Simulation summary

| Formula | Space group | System | Theory | Remark | Result | experiment |
|---|---|---|---|---|---|---|
| TiYAl2O6 | P4/mmm, No. 123 | P = 20 GPa | r2SCAN | - | density of electronic states g(E) within roughly 0.2 eV on either side of the Fermi level 0.125 states/eV per atom; spin polarization near the Fermi level 100 %; largest local spin magnetic moment μ_spin 0.918 Bohr magnetons | - |
| Sn3In | Pm-3m, No. 221 | - | WC | doubtful | density of electronic states g(E) within roughly 0.2 eV on either side of the Fermi level 0.691 states/eV per atom; Fermi velocity averaged over the Fermi surface 7.164 10⁵ m/s | - |
| B1 scandium arsenide | - | (001) biaxial strain, ε = +1% | PBE | - | density of electronic states g(E) within roughly 0.2 eV on either side of the Fermi level 0.135 states/eV per atom; strain energy E_s 2.539 meV/atom; average in-plane stress (σ_xx + σ_yy)/2 (tensile > 0) 1.990 GPa | - |
| tin telluride (SnTe) | R-3m, No. 166 | - | LDA | doubtful | density of electronic states g(E) within roughly 0.2 eV on either side of the Fermi level 0.067 states/eV per atom | - |
| Ni4SiGe3 | Pm | +0.8% biaxial strain in the (010) plane | PBE | - | density of electronic states g(E) within roughly 0.2 eV on either side of the Fermi level 0.330 states/eV per atom; average in-plane stress (σ_xx + σ_yy)/2 (tensile > 0) 1.307 GPa | - |
| In3Al2As4Bi | R3m, No. 160 | - | PBE+D3 | - | density of electronic states g(E) within roughly 0.2 eV on either side of the Fermi level 0.095 states/eV per atom | - |
| Ta3Si5 | P4/mmm, No. 123 | P = 10 GPa | PBEsol | - | density of electronic states g(E) within roughly 0.2 eV on either side of the Fermi level 0.752 states/eV per atom | - |
| CdZn4SeTe4 | R-3m, No. 166 | - | PBEsol+SOC | doubtful | density of electronic states g(E) within roughly 0.2 eV on either side of the Fermi level 0.372 states/eV per atom | - |
| NbWS4 | - | 2D sheet | GFN1-xTB (tight binding) | - | density of electronic states g(E) within roughly 0.2 eV on either side of the Fermi level 0.783 states/eV per atom | - |
| SiNbCN | R3m, No. 160 | - | PBE | - | density of electronic states g(E) within roughly 0.2 eV on either side of the Fermi level 0.153 states/eV per atom; Fermi velocity averaged over the Fermi surface 4.785 10⁵ m/s | - |
| Li2AuSn | F-43m, No. 216 | fixed Li2AuGe cell | PBE | - | density of electronic states g(E) within roughly 0.2 eV on either side of the Fermi level 0.220 states/eV per atom; Fermi velocity averaged over the Fermi surface 11.46 10⁵ m/s | - |
| TiTaSiGe | Pmmm | +2% uniaxial strain along [100] | PW91 | - | density of electronic states g(E) within roughly 0.2 eV on either side of the Fermi level 0.497 states/eV per atom | - |
| HfVRe | Imma | - | optB88-vdW | - | density of electronic states g(E) within roughly 0.2 eV on either side of the Fermi level 0.528 states/eV per atom | - |
| hcp iridium | - | P = 5 GPa | WC | - | density of electronic states g(E) within roughly 0.2 eV on either side of the Fermi level 1.153 states/eV per atom | - |
| yttrium phosphide (YP) | Fm-3m, No. 225 | - | LDA | - | density of electronic states g(E) within roughly 0.2 eV on either side of the Fermi level 0.115 states/eV per atom; isotropic shear modulus μ (Hill approximation) 66.82 GPa; Hill Young's modulus E_H 163.8 GPa; elastic tensor component C11 242.0 GPa; elastic tensor component C12 28.46 GPa; elastic tensor component C44 48.37 GPa | - |
| HfMo | P-6m2 | on the lattice of HfV | LDA | - | density of electronic states g(E) within roughly 0.2 eV on either side of the Fermi level 1.277 states/eV per atom; Fermi velocity averaged over the Fermi surface 3.355 10⁵ m/s | - |
| In2Ga2N3As | R3m, No. 160 | - | PBEsol | - | density of electronic states g(E) within roughly 0.2 eV on either side of the Fermi level 0.182 states/eV per atom | - |
| CdFeOS | R3m | - | PBEsol | doubtful: the average over energy may be far from the value at the Fermi level itself, and can even change the other way | density of electronic states g(E) within roughly 0.2 eV on either side of the Fermi level 0.703 states/eV per atom | - |
| titanium monotelluride (TiTe) | Fm-3m, No. 225 | - | WC | not the ground state | density of electronic states g(E) within roughly 0.2 eV on either side of the Fermi level 1.776 states/eV per atom; spin polarization near the Fermi level 58.77 %; largest local spin magnetic moment μ_spin 0.976 Bohr magnetons | - |
| Pt2CuIn | P4/mmm, No. 123 | -2% axial strain in the [100] direction | PBE | - | density of electronic states g(E) within roughly 0.2 eV on either side of the Fermi level 0.280 states/eV per atom; strain energy E_s 2.171 meV/atom; uniaxial tensile stress (negative in compression) -2.326 GPa | - |
| rock-salt HfC | Fm-3m | - | WC | - | density of electronic states g(E) within roughly 0.2 eV on either side of the Fermi level 0.142 states/eV per atom | - |
| MnFe3 | P4/mmm, No. 123 | - | PBEsol | - | density of electronic states g(E) within roughly 0.2 eV on either side of the Fermi level 1.022 states/eV per atom; Fermi velocity averaged over the Fermi surface 2.474 10⁵ m/s; spin polarization near the Fermi level 42.14 %; largest local spin magnetic moment μ_spin 2.359 Bohr magnetons; energy relative to the P2/m phase -5.52 meV/atom | - |
| YPtZn | I4mm | +1.5% shear strain between [001] and [100] | LDA | - | density of electronic states g(E) within roughly 0.2 eV on either side of the Fermi level 0.454 states/eV per atom; Fermi velocity averaged over the Fermi surface 5.233 10⁵ m/s | - |
| L12 TiCo3 | Pm-3m, No. 221 | - | r2SCAN | doubtful | density of electronic states g(E) within roughly 0.2 eV on either side of the Fermi level 0.784 states/eV per atom; Fermi velocity averaged over the Fermi surface 2.956 10⁵ m/s; spin polarization near the Fermi level -91.04 %; largest local spin magnetic moment μ_spin 1.339 Bohr magnetons | - |
| TiHf3C3N | R3m | +0.5% biaxial strain in the (0001) plane | LDA | - | density of electronic states g(E) within roughly 0.2 eV on either side of the Fermi level 0.193 states/eV per atom | - |
| Ti2NbN3 | Immm, No. 71 | - | PBE | - | density of electronic states g(E) within roughly 0.2 eV on either side of the Fermi level 0.442 states/eV per atom | - |
| VOS | Cmmm, No. 65 | P = 8 GPa | PBE | - | density of electronic states g(E) within roughly 0.2 eV on either side of the Fermi level 0.483 states/eV per atom; spin polarization near the Fermi level 48.92 % | - |
| ScVC2 | R-3m, No. 166 | (0001) biaxial strain, ε = -0.75% | PBEsol | - | density of electronic states g(E) within roughly 0.2 eV on either side of the Fermi level 0.220 states/eV per atom; Fermi velocity averaged over the Fermi surface 4.131 10⁵ m/s | - |
| HoSb | Fm-3m | on the lattice of HoBi | r2SCAN | - | density of electronic states g(E) within roughly 0.2 eV on either side of the Fermi level 0.574 states/eV per atom; Fermi velocity averaged over the Fermi surface 1.117 10⁵ m/s; spin polarization near the Fermi level -72.71 %; largest local spin magnetic moment μ_spin 3.808 Bohr magnetons | unstrained HoSb (Fm-3m): ordered moment 9.3 μB (for Ho) |
| PbCoOSe | Cmcm, No. 63 | - | PBEsol | - | density of electronic states g(E) within roughly 0.2 eV on either side of the Fermi level 0.587 states/eV per atom; spin polarization near the Fermi level -50.67 %; largest local spin magnetic moment μ_spin 2.216 Bohr magnetons | - |
| TiTa3NbC5 | R3m, No. 160 | -1% axial strain in the [0001] direction | RPBE | - | density of electronic states g(E) within roughly 0.2 eV on either side of the Fermi level 0.285 states/eV per atom | - |
| Ge5C3 | P3m1, No. 156 | - | rSCAN | - | density of electronic states g(E) within roughly 0.2 eV on either side of the Fermi level 0.258 states/eV per atom | - |